Calculated properties

According to scalar-relativistic r2SCAN, a single gas-phase pair of neutral Ga and Sn atoms (lowest state found, E(AB) − E(A) − E(B)) (remark: not checked against measurements) has an interaction energy ΔE_int at 2.2 Å of -1.343 eV and an interaction energy ΔE_int at 2.4 Å of -2.096 eV.
According to PBE0-D3(BJ)//ωB97X-D3(BJ), gas-phase negative ion formation via e⁻ + MoFCl → MoF⁻ + Cl (remark: not checked against measurements; a ground state's spin is unsure) has an E_th (thermochemical, 0 K) of 3.39 eV.
According to r2SCAN, H interstitial defect in amorphous Ga2O3 (q = +1, hydroxyl site: O coordinated by Ga (1.88 Å), Ga (1.96 Å), next O 1.91 Å away from H) (remark: a learned potential made the glass; this method's wavenumbers just missed their lab check) has a harmonic vibrational frequency of the O-H stretch of 3450 1/cm, an O-H bond length of 0.978 angstrom and a net charge on H by Bader partitioning of 0.60 e.
At the r2SCAN+rVV10 level, the Cu_2 cluster on α-cristobalite SiO2(101) (4.9 Si-H/nm²) (minimum-energy piled-up or vertical arrangement) shows a min. d(Cu–Cu), intracluster of 2.19 angstrom, a shortest bond length to surface O of 2.05 angstrom, a total Bader charge of the cluster of 0.02 e, a sum of the Hirshfeld spin moments of the cluster atoms of 0.0 Bohr magnetons and a cluster/support interaction energy with the isolated cluster kept at its adsorbed geometry (positive for attraction) of 0.84 eV.
At the optB88-vdW//r2SCAN+rVV10 level, the reaction Ru(tmm)(CO)3 → Ru(tmm)(CO)2* + CO* (Ru(tmm)(CO)3 = tricarbonyl(trimethylenemethane)ruthenium) at a full inhibitor layer of acetic acid (bound by AcOH → C2H3O2* + ½ H2; 6.8 per nm²), less one molecule per cell, on clean cobalt (0001) surface (in-plane cell area 1.47 nm²) (remark: not checked against measurements; from a constrained structure, not a true saddle; the inhibitors move aside, over an unknown barrier; the top may be a constrained point on the way into the layer) shows an E_TS − E(separated reactants) of 1.76 eV and a transition-state energy difference between the inhibited and uninhibited surfaces (inhibited − uninhibited, each at its best site) of 3.98 eV.
According to PBEsol on r2SCAN geometries, S replacing Nb at the coherent twin interface with (112) twin plane in niobium (Nb) (Im-3m) (after shear displacement parallel to the boundary plane, starting from the ideal structure) (remark: not checked against measurements; a lower structure may be missing) has an E_seg at the site nearest the fault plane, negative for binding of -0.221 eV and an E_seg at the most stable site near the fault, negative for binding of -0.329 eV.
At the RPBE on rescaled r2SCAN geometries level, a freestanding 1.33-nm-diameter nanowire oriented along the [111] direction of IrAl (Pm-3m) (modeled as a periodic Al27Ir27 cell of 54 atoms) (remark: functionals differ widely on its moments; its moments gain little, and may vanish with more k-points) shows a maximum atomic magnetic moment of 0.00 Bohr magnetons.
At the harmonic transition-state theory on optB88-vdW//rev-vdW-DF2 level, splitting of chemisorbed AlFI3 into adsorbed AlFI2 and an iodine adatom on Al-terminated Al3Ti(110) (remark: the same calculation in rev-vdW-DF2 missed its lab check on barriers) shows a log₁₀ of the forward rate constant k_f (s⁻¹) at 200 °C of 6.4, a log₁₀ of the forward rate constant k_f (s⁻¹) at 300 °C of 7.5, a log₁₀ of the forward rate constant k_f (s⁻¹) at 400 °C of 8.3 and a 300 °C reverse rate constant per site at unit coverages, log10(k/s⁻¹) of 0.9.
At the PBEsol on rescaled r2SCAN geometries level, a freestanding (100) thin film (t = 2.37 nm) of molybdenum (Mo) (Im-3m) (15-layer slab) (remark: not checked against measurements) shows an excess energy with respect to bulk at 0 K of 0.292 eV/atom and an excess energy per unit nominal surface area at 0 K of 3.58 J/m^2.
At the HSE06 on r2SCAN geometries level, an O atom (bonded to 2 In and 2 Zn at 2.03 to 2.25 Å) in amorphous In-Ga-Zn oxide (In:Ga:Zn = 2:1:2) (defect-free, quenched sample 4) (remark: such values missed their lab check; a learned potential made the glass; the sign means little, as η is near 1) shows a ¹⁷O quadrupole coupling C_Q (eQV_zz/h) of 3.54 MHz.
According to ωB97M-V//ωB97X-D3(BJ), the gas-phase dissociation AlH(NHMe)⁺ → AlH + NHMe⁺ (rearranged) (remark: not checked against measurements) has an energy of dissociation at 0 K of 1.92 eV.
According to TASK on r2SCAN geometries, bulk GaN (P63mc) in which oxygen occupies 2.78% of the nitrogen positions (impurity density 1.2×10²¹ cm⁻³) (periodic neutral impurities, r2SCAN lattice of the undoped host, spin-orbit coupling neglected) (remark: the same calculation in HSE06 missed its lab check) has a calculated carrier-induced bandgap shift at matched electron density (undoped host, uniform neutralising background) of -0.045 eV, an optical band gap widening (undoped host, same electron concentration, jellium background) of 1.480 eV, an optical effective mass of the undoped host with the same number of electrons added in a jellium background of 0.444 m_0 and a Drude plasma frequency of the pristine host with the same electron concentration and a uniform compensating background of 1.95 eV.